Calculated properties

compound  case  method  remark  result
clean TiN(100)  bis(ethylbenzene)molybdenum adsorbed on a full inhibitor layer of acetylacetone (enol) (bound by Hacac → C5H7O2* + ½ H2; 3.4 per nm²), less one molecule per cell,, lateral cell area: 1.78 nm²  r²SCAN+rVV10  not checked against measurements; its electronic state is in doubt  E_ads of the molecule (negative = bound) -0.74 eV
amorphous In-Ga-Zn oxide (In:Ga:Zn = 3:1:1)  Ga atom (with a share of the trapped electrons; neighbours O at 1.86, 1.88 and 1.95 Å; nearest metal Zn at 2.34 Å; 2.62 Å from the defect) at interstitial H (charge -1; as a hydroxyl; nearest metals Zn at 2.3 Å, Zn at 2.4 Å, Ga at 2.5 Å, Ga at 2.6 Å and In at 2.6 Å)  LAK on r²SCAN geometries  such values missed their lab check; a learned potential made the glass; it may ionize in a larger cell; metals trap two of the electrons, and in HSE06 such forms are almost never as stable as charge +1  ⁷¹Ga C_Q -27.3 MHz; EFG asymmetry parameter η 0.75
glassy InGaZnO4  O atom (bonded to 2 In, 1 Ga and 1 Zn; 3.26 Å from the defect) at an O vacancy (charge +2; the missing O was bonded to 2 In and 1 Zn; nearest metals In at 1.9 Å, In at 2.3 Å, Zn at 2.4 Å, Ga at 3.4 Å and Ga at 3.5 Å)  r2SCAN  such values missed their lab check; a learned potential made the glass; includes a lasting rearrangement of the glass  C_Q (e²qQ/h) of ¹⁷O 3.71 MHz; EFG asymmetry parameter η 0.78
dissociative ionization of gaseous GaH2Cl into GaHCl + H⁺ + 2 e⁻ by electron impact  -  ωB97M-V//ωB97X-D3(BJ)  not checked against measurements  minimum energy thermochemically required for the reaction at 0 K 16.76 eV
HF + SiF(SiH3)3 → SiF2(SiH3)2 + SiH4 (in water)  1 molar in pure water, molecules treated as undissociated, explicit solvent omitted  PBE0-D3(BJ)/SMD//B3LYP-D4  checked against only a few measurements; the continuum hydrates HF too weakly  reaction Gibbs energy ΔrG at 25 °C -105.8 kJ/mol
pristine (-111) facet of m-HfO2  one impact of a neutral 25 eV Ar atom, incident along the normal, aimed at a point 0.1 Å from the middle of the widest gap between the top atoms, on a line that passes 0.30 Å from O 2.0 Å below the top and 1.78 Å from Hf 1.5 Å below the top, slab at 0 K, depths below the host's highest atom, negative above it  r²SCAN molecular dynamics  one trajectory, not a mean  depth of the incident particle at 1.2 fs -2.57 Å; depth of the incident particle at 7.1 fs -1.92 Å; depth of the incident particle at 13 fs -1.27 Å; depth of the incident particle at 19 fs -0.62 Å; depth of the incident particle at 25.4 fs 0.02 Å; depth of the incident particle at 33.2 fs 0.64 Å
otherwise H-covered Si(001)-2×1  reaction Ge2H6(g) → Ge2H5* + H* (dissociative adsorption) at the two atoms of one dimer (bare Si and bare Si), 2.36 nm² cell  RPBE//r²SCAN+rVV10  not checked against measurements  adsorption energy before reaction (negative if bound) 0.09 eV; E(product) − E(separated reactants) -1.80 eV
transition state in the aqueous cleavage of the As-O bond of As(OH)2-OAs(OH)2 (a cluster model of the native oxide of a III-V compound of As) by HF2⁻  3 further explicit waters, etchant at 1 mol/L, direct path with no adduct; at this point: As-F forms, As-O breaks and H transfer  ωB97M-V/SMD//B3LYP-D4  -  As-O Wiberg bond order (bond to the leaving group) 0.41; charge of the central As in Knizia's intrinsic atomic orbital scheme 1.36 e; q_IAO(leaving O) -0.84 e; WBI(As–F, forming) 0.33